Computed values

Within r2SCAN+rVV10, Ti on Ge's site in α-GeTe (space group R3m) is found to have a distance from the Ti atom to its nearest neighbour, Te (charge +2) of 2.82 Å, a displacement of the Ti atom from the lattice site (charge +2) of 0.41 Å, a distance from the Ti atom to its nearest neighbour, Te (charge +1) of 2.87 Å, a displacement of the Ti atom from the lattice site (charge +1) of 0.31 Å, a distance from the Ti atom to its nearest neighbour, Te (charge 0) of 2.87 Å and a displacement of the Ti atom from the lattice site (charge 0) of 0.22 Å.
Within r2SCAN+rVV10, interstitial Ti in rhombohedral Sb2Te3 (space group R-3m) is found to have a distance from the Ti atom to its nearest neighbour, Te (charge +3) of 2.67 Å.
Ti_i in monoclinic arsenic telluride was studied in DD-RSH-CAM (remark: this charge state isn't settled), where its distance from the Ti atom to its nearest neighbour, Te (charge +4) equals 2.62 Å, its distance from the Ti atom to its nearest neighbour, Te (charge +3) equals 2.62 Å, its distance from the Ti atom to its nearest neighbour, As (charge 0) equals 2.62 Å and its distance from the Ti atom to its nearest neighbour, As (charge -4) equals 2.60 Å.
Ti_i in trigonal tellurium was studied in r2SCAN+rVV10 (remark: this charge state isn't settled), where its distance from the Ti atom to its nearest neighbour, Te (charge +3) equals 2.69 Å, its distance from the Ti atom to its nearest neighbour, Te (charge +2) equals 2.65 Å, its distance from the Ti atom to its nearest neighbour, Te (charge +1) equals 2.61 Å and its distance from the Ti atom to its nearest neighbour, Te (charge -1) equals 2.64 Å.